crystal  case  theory  remark  Bader charge of Ru (ground state) [e]  Bader charge of Ru (with the core hole, counting its charge) [e]  adsorbate's gain of Bader electrons with the core hole (which overstates the charge transfer)
Ru(0001) with one hcp-bound O atom per four top-layer Ru atoms (2×2 periodicity)  Ru atom (in C14H17Ru; bonded to 10 C) of the adsorbed product of the step Ru(EtCp)2 → C14H17Ru* + H* (Ru(EtCp)2 dissociates at a C-H bond of an ethyl's CH3), coverage 0.99 per nm²  r²SCAN on r²SCAN+rVV10 geometries  the product may have lower forms  0.61  0.35  0.62